Simulation summary

a vacuum-separated Hf0.5Zr0.5O2 (001) slab containing 2 cation planes and constructed from the antipolar orthorhombic structure (space group Pbca) (Miller indices referred to a 10.0 × 5.2 × 5.1 Å cell, alternating Hf and Zr planes, clean surface) was studied in r2SCAN on r2SCAN+rVV10 geometries (remark: not checked against measurements; the film left that phase as it relaxed, and what it became depends on the search), where its surface excess energy per unit area relative to the parent crystal, averaged over both sides equals 1.272 J/m^2, its total energy relative to the bulk m-phase (P21/c) equals 1083.6 meV per cation and its magnitude of the vacuum-level step across the film equals 0.00 eV.

an unsupported 6-cation-layer HfO2 (100) slab cleaved from the cubic Fm-3m phase (H2O uptake: 2 per 25 Å² per face) was studied in LDA on r2SCAN+rVV10 geometries (remark: not checked against measurements; the film left that phase as it relaxed, and what it became depends on the search), where its surface excess energy per unit area relative to the parent crystal and gaseous H2O at 0 K, averaged over both sides equals -0.844 J/m^2 and its ΔE vs. bulk m-phase (P21/c) and free H2O at 0 K equals -57.0 meV per cation.